We ran DFT-r2SCAN on an O atom (bonded to 1 In, 2 Ga and 1 Zn; 2.51 Å from the defect) at an O vacancy holding two H (charge 0; as two H on metals; the missing O was bonded to 2 In and 2 Zn; nearest metals Zn at 1.8 Å, Zn at 2.0 Å, In at 2.2 Å, Ga at 3.4 Å and Ga at 3.5 Å) in amorphous InGaZnO4 (cooled at 270 K/ps) (remark: such values missed their lab check; a learned potential made the glass; includes a lasting rearrangement of the glass) and found that its quadrupole coupling C_Q of ¹⁷O is 2.33 MHz and its field-gradient asymmetry η is 0.61.